Calculated properties

Task: estimate the GGA-PBEsol result for Fe5Al2 [R-3m].
Answer: formation energy -0.2 eV per atom

Task: estimate the r2SCAN+rVV10 result for TaCoSi [P-42m] (remark: doubtful).
Answer: refractive index at 193 nm 1.667